Calculated properties

r2SCAN+rVV10 gives NiGa2 in I4/mmm a formation energy of -0.34 eV per atom.
r2SCAN predicts that the (122) surface of Ba3MgO4 in Amm2 (remark: perhaps lowered by a distortion) has a surface energy of 0.36 J/m².
an optimally tuned hybrid (PBE-based, with a spin-orbit correction) predicts that SbAsSe3 in Pnma has a calculated excess of the least direct gap over the band gap, by the optimally tuned hybrid of 0.05 eV.
r2SCAN+rVV10 gives La2NiGa in P21/m a magnetic moment of 0.00 μB per atom.
r2SCAN+D4 predicts that LaAsTe in Pnma has a density of 6.62 g/cm³ and an energy above competing phases of -52 meV/atom.
r2SCAN gives Mg3InN in Pm-3m a volume of 16.6 Å³ per atom.
r2SCAN gives MgBe2Se3 in Fdd2 a calculated band gap of 3.20 eV.
r2SCAN predicts that PrAu2Al in Pnma has a density of 10.69 g/cm³, an energy above competing phases of 11 meV/atom and a states at Fermi level of 0.44 per eV per atom.